DFT results

## Cs2MoOBr5 (space group I4mm), (100) surface, 15.0 Å film
DFT-LDA results
remark: doubtful: it includes the strain energy of another functional's geometry
γ_surf: 0.13 J/m^2

## tetragonal CeCuOS (space group P4/nmm, no. 129), (100) surface, 5.8 Å thick film
r2SCAN meta-GGA results
remark: doubtful: it includes the strain energy of another functional's geometry
γ_surf: 0.95 J/m^2

## SrCa2N2 (space group P-3m1), (11-20) surface, 5.9 Å film
r2SCAN meta-GGA results
γ_surf: 1.21 J/m^2

## orthorhombic MoCS (space group Cmc2₁, no. 36), (010) surface, 10.1 Å thick film
PET-OMat-S (machine-learned potential) results
γ_surf: -0.55 J/m^2

## scheelite-type CaMoO₄ (space group I4₁/a, no. 88), (001) surface, 11.3 Å thick film
r2SCAN+rVV10 results
remark: doubtful: it includes the strain energy of another functional's geometry
γ_surf: 0.72 J/m^2

## orthorhombic ordered Hf₀.₅Ti₀.₅NiSi (space group Pmn2₁, no. 31), (100) surface, 7.4 Å thick film
DFT (PBEsol) results
γ_surf: 2.75 J/m^2

## hexagonal TaVB₄ (space group P6/mmm, no. 191), (112̄0) surface, 6.1 Å thick film
DFT (PBEsol) results
γ_surf: 3.13 J/m^2

## orthorhombic BaCaHgBi₂ (space group Cmc2₁, no. 36), (110) surface, 9.4 Å thick film
DFT (PBEsol) results
γ_surf: 0.63 J/m^2

## trigonal ordered Mg₀.₂₅Cd₀.₇₅Se₀.₂₅Te₀.₇₅ (space group P3m1, no. 156), (112̄0) surface, 11.3 Å thick film
SevenNet-0 (machine-learned potential) results
γ_surf: 0.18 J/m^2

## CsCl-type CsH, (110) surface, 15.8 Å thick film
vdW-DF-C09 results
γ_surf: 0.34 J/m^2

## Zr2TiO6 (space group P42/mnm), (100) surface, 4.8 Å film
r2SCAN meta-GGA results
γ_surf: 1.09 J/m^2

## monoclinic Rb₂TiBr₄I₂ (space group C2/m, no. 12), (001) surface, 12.4 Å thick film
HSE06 hybrid DFT results
γ_surf: 0.04 J/m^2

## orthorhombic LaZnAl (space group Imm2, no. 44), (100) surface, 9.2 Å thick film
PET-MAD-S 1.6 (machine-learned potential) results
γ_surf: 1.18 J/m^2

## trigonal Ca₃STe₂ (space group P3̄m1, no. 164), (112̄0) surface, 8.6 Å thick film
PET-OMat-S (machine-learned potential) results
γ_surf: 0.58 J/m^2

## orthorhombic IrPTe (space group Pmn2₁, no. 31), (010) surface, 9.8 Å thick film
r2SCAN meta-GGA results
γ_surf: 1.31 J/m^2

## monoclinic Cd₂SnO₄ (space group C2/m, no. 12), (100) surface, 10.0 Å thick film
DFT (PBEsol) results
γ_surf: 0.58 J/m^2